Simulation summary

With HSE, we obtain for Fe on Mg's site in rutile MgF2 (space group P42/mnm) a shortest Fe–F separation, defect charge +1 of 1.93 Å, an off-center distance of the Fe dopant, charge state +1 of 0.00 Å, a shortest Fe–F separation, defect charge 0 of 2.01 Å, an off-center distance of the Fe dopant, charge state 0 of 0.00 Å, a shortest Fe–F separation, defect charge -1 of 2.11 Å and an off-center distance of the Fe dopant, charge state -1 of 0.00 Å.